Calculations on orthorhombic V3Eu5O7S6 (Pmmn) with r2SCAN meta-GGA yield a resistivity times mean free path along worst axis of 193 ×10⁻¹⁶ Ω m² and a spin polarisation of current of 100 %. Calculations on rhombohedral C3H18N3Na3O9S3 (R-3) with HSE06 hybrid DFT yield a theoretical least direct gap of 4.24 eV and a theoretical band gap with spin-orbit coupling of 4.20 eV. Calculations on triclinic Ti2CrNa2Se6 (P-1) with r2SCAN meta-GGA yield an other spins edge below the valence band top of 0.37 eV and an other spins edge above the conduction band bottom of 0.05 eV. With r2SCAN meta-GGA, we obtain for monoclinic La6CN2F3 (C2/m) a nearest neighbours (La–N) of 2.51 Å, a nearest neighbours (La–C) of 2.58 Å and a nearest neighbours (La–F) of 2.69 Å. With r2SCAN meta-GGA, we obtain for La2NiC4 (Ibam) a formation energy of -0.27 eV/atom. Calculations on NaPbNpBr6 (P-31c) with r2SCAN+rVV10 yield a sizes of spin moments (with spin-orbit coupling, Np) of 3.63 μB and a net spin moment (with spin-orbit coupling) of 3.88 μB per formula unit. With r2SCAN+rVV10, we obtain for monoclinic NpY2Cs3Te6 (C2/m) an electron density of states mass of 1.3 m_e, an effective density of conduction states at 300 K of 3.6e+19 per cm³, a distance to the next conduction band of its spin of 0.17 eV, a hole mass of 2.0 m_e, a hole density of states mass of 1.8 m_e and an effective density of valence states at 300 K of 6e+19 per cm³. Calculations on rhombohedral PtAg6F12 (R-3) with r2SCAN meta-GGA yield an electrons per atom (filled shells, Ag 4d) of 9.7, a band centre from the Fermi level (filled shells, Ag 4d) of -1.73 eV, an electrons per atom (filled shells, Pt 5d) of 7.4, a band centre from the Fermi level (filled shells, Pt 5d) of -4.35 eV, an electrons per atom (filled shells, F 2p) of 5.6 and a band centre from the Fermi level (filled shells, F 2p) of -4.46 eV.